First-principles data

[harmonic transition-state theory on rev-vdW-DF2] reaction of adsorbed NH3 with adsorbed F to give adsorbed NH2 and adsorbed HF on Mo(321) pre-covered with 7.2 F atoms per nm², 1.11 nm² cell (remark: this method missed its lab check on clean surfaces' barriers): log10 of the forward rate constant in s⁻¹ (200 °C, per site at unit coverages) = -0.9, log10 of the forward rate constant in s⁻¹ (300 °C, per site at unit coverages) = 1.4, log10 of the forward rate constant in s⁻¹ (400 °C, per site at unit coverages) = 3.1
[harmonic transition-state theory on RPBE//rev-vdW-DF2] elementary step CH3C(C)CHC(C)CH3* + O* → CH3C(C)CHC(C)CH2* + OH* on Ru(0001) (remark: the barrier may be too low, as DFT didn't follow the whole path): log10 of the forward rate constant in s⁻¹ (200 °C, per site at unit coverages) = -1.9, log10 of the forward rate constant in s⁻¹ (300 °C, per site at unit coverages) = 0.7, log10 of the forward rate constant in s⁻¹ (400 °C, per site at unit coverages) = 2.6, log10 of the backward rate constant in s⁻¹ (300 °C, per site at unit coverages) = 9.1
[harmonic transition-state theory on r²SCAN+rVV10//rev-vdW-DF2] the reaction CH3C(CH)O* + O* → CH3C(C)O* + OH* on Rh(111) (remark: the same calculation in rev-vdW-DF2 missed its lab check on barriers; the slab's lower magnetic state isn't used): log10 of the forward rate constant in s⁻¹ (200 °C, per site at unit coverages) = -1.7, log10 of the forward rate constant in s⁻¹ (300 °C, per site at unit coverages) = 0.9, log10 of the forward rate constant in s⁻¹ (400 °C, per site at unit coverages) = 2.7, log10 of the backward rate constant in s⁻¹ (300 °C, per site at unit coverages) = 2.3
[harmonic transition-state theory on optB88-vdW//rev-vdW-DF2] the reaction Ti(CH3NCH2)(N(CH3)2)2(Cp)* → Ti(N(CH3)2)2(Cp)* + CH3NCH2* on Si-terminated C54-TiSi2(111) (remark: the same calculation in rev-vdW-DF2 missed its lab check on barriers): log10 of the forward rate constant in s⁻¹ (200 °C) = -3.4, log10 of the forward rate constant in s⁻¹ (300 °C) = -0.6, log10 of the forward rate constant in s⁻¹ (400 °C) = 1.5, log10 of the backward rate constant in s⁻¹ (300 °C, per site at unit coverages) = -7.0
[harmonic transition-state theory on rev-vdW-DF2] Ta(CH3)3Cl* dissociation into Ta(CH3)2Cl* + CH3* on the nitrogen-terminated (10-11) surface of ε-TaN (remark: this method missed its lab check on barriers): log10 of the forward rate constant in s⁻¹ (200 °C) = 8.1, log10 of the forward rate constant in s⁻¹ (300 °C) = 9.0, log10 of the forward rate constant in s⁻¹ (400 °C) = 9.5, log10 of the backward rate constant in s⁻¹ (300 °C, per site at unit coverages) = 3.6
[harmonic transition-state theory on RPBE//rev-vdW-DF2] dissociation of adsorbed CH4 into adsorbed CH3 and H on the Al/Ni-terminated NiAl(110) surface: log10 of the forward rate constant in s⁻¹ (200 °C) = -5.6, log10 of the forward rate constant in s⁻¹ (300 °C) = -2.7, log10 of the forward rate constant in s⁻¹ (400 °C) = -0.7, log10 of the backward rate constant in s⁻¹ (300 °C, per site at unit coverages) = 8.1, log10 of the reaction probability per collision from the gas (300 °C) = -15.9
[harmonic transition-state theory on optB88-vdW//rev-vdW-DF2] reaction H2* + F* → HF* + H* on Si-terminated MnP-type RhSi(011) (axes b < a < c) (remark: the same calculation in rev-vdW-DF2 missed its lab check on barriers; a lower path, on which other bonds change too, may exist): log10 of the forward rate constant in s⁻¹ (200 °C, per site at unit coverages) = -7.0, log10 of the forward rate constant in s⁻¹ (300 °C, per site at unit coverages) = -4.2, log10 of the forward rate constant in s⁻¹ (400 °C, per site at unit coverages) = -2.2, log10 of the backward rate constant in s⁻¹ (300 °C, per site at unit coverages) = 7.8
[harmonic transition-state theory on RPBE//rev-vdW-DF2] SiHN(C(CH3)(NCH3))(CH3)* → Me-amd* + SiH* on the Cu(111) surface, Me-amd: N,N'-dimethylacetamidinate: log10 of the forward rate constant in s⁻¹ (200 °C) = 6.5, log10 of the forward rate constant in s⁻¹ (300 °C) = 7.5, log10 of the forward rate constant in s⁻¹ (400 °C) = 8.3, log10 of the backward rate constant in s⁻¹ (300 °C, per site at unit coverages) = 9.9
[harmonic transition-state theory on RPBE//rev-vdW-DF2] Al(C2H5)3Cl* + CoCl* → Al(C2H5)2Cl* + Co(C2H5)Cl* step on the (110) surface of CoAl with mixed Al/Co termination (remark: the program warned about an electronic state; the path may rise further; the barrier may be far too high, as the path may not begin at the reactant's lowest pose; only an estimate, as no saddle converged; further bonds break past the saddle): log10 of the forward rate constant in s⁻¹ (200 °C, per site at unit coverages) = 8.1, log10 of the forward rate constant in s⁻¹ (300 °C, per site at unit coverages) = 9.4, log10 of the forward rate constant in s⁻¹ (400 °C, per site at unit coverages) = 10.2, log10 of the backward rate constant in s⁻¹ (300 °C, per site at unit coverages) = 0.3
[harmonic transition-state theory on optB88-vdW//rev-vdW-DF2] the reaction Ir(acac)(CO)2* → Ir(CO)2* + acac* on Ir(111), acac: acetylacetonate (remark: the same calculation in rev-vdW-DF2 missed its lab check on barriers; a much lower path may exist; DFT didn't follow the whole path): log10 of the forward rate constant in s⁻¹ (200 °C) = 0.0, log10 of the forward rate constant in s⁻¹ (300 °C) = 2.2, log10 of the forward rate constant in s⁻¹ (400 °C) = 3.7, log10 of the backward rate constant in s⁻¹ (300 °C, per site at unit coverages) = 5.8, log10 of the reaction probability per collision from the gas (300 °C) = 0.0
[harmonic transition-state theory on r²SCAN+rVV10//rev-vdW-DF2] dissociation of adsorbed HCN into adsorbed CH and N on Ni(111) (remark: the same calculation in rev-vdW-DF2 missed its lab check on barriers): log10 of the forward rate constant in s⁻¹ (200 °C) = -2.1, log10 of the forward rate constant in s⁻¹ (300 °C) = 0.5, log10 of the forward rate constant in s⁻¹ (400 °C) = 2.4, log10 of the backward rate constant in s⁻¹ (300 °C, per site at unit coverages) = 3.4, log10 of the reaction probability per collision from the gas (300 °C) = -0.2
[harmonic transition-state theory on rev-vdW-DF2] reaction MoH2Cp2* → MoHCp2* + H* on Si-terminated hexagonal MoSi2(10-11) (remark: this method missed its lab check on barriers): log10 of the forward rate constant in s⁻¹ (200 °C) = 10.2, log10 of the forward rate constant in s⁻¹ (300 °C) = 10.6, log10 of the forward rate constant in s⁻¹ (400 °C) = 10.9, log10 of the reaction probability per collision from the gas (300 °C) = 0.0
[harmonic transition-state theory on optB88-vdW//rev-vdW-DF2] reaction Ti(CH3CH(CH3)O)2* → Ti(CH3CH(CH3)O)* + CH3CH(CH3)O* on N/Ti-terminated TiN(100) (remark: the same calculation in rev-vdW-DF2 missed its lab check on barriers): log10 of the forward rate constant in s⁻¹ (200 °C) = -9.5, log10 of the forward rate constant in s⁻¹ (300 °C) = -5.6, log10 of the forward rate constant in s⁻¹ (400 °C) = -2.9, log10 of the backward rate constant in s⁻¹ (300 °C, per site at unit coverages) = 10.0
[harmonic transition-state theory on optB88-vdW//rev-vdW-DF2] dissociation of adsorbed SiCl2I2 into adsorbed SiClI2 and Cl on the Ni/Si-terminated NiSi(111) surface (remark: the same calculation in rev-vdW-DF2 missed its lab check on barriers; a lower path, on which other bonds change too, may exist; only an estimate, as no saddle converged): log10 of the forward rate constant in s⁻¹ (200 °C) = 7.1, log10 of the forward rate constant in s⁻¹ (300 °C) = 8.0, log10 of the forward rate constant in s⁻¹ (400 °C) = 8.7, log10 of the backward rate constant in s⁻¹ (300 °C, per site at unit coverages) = -6.8, log10 of the reaction probability per collision from the gas (300 °C) = -2.8